{"compound": "Co substituting for Si at the Σ3 (112)[1-10] symmetric tilt grain boundary in fluorite CoSi2", "system": "solute coverage 0.96 atoms/nm²", "method": "DFT-PBEsol", "remark": "not checked against measurements", "energy of segregation from the same kind of site in bulk CoSi₂ to the most stable site (negative if bound) [eV]": -0.87}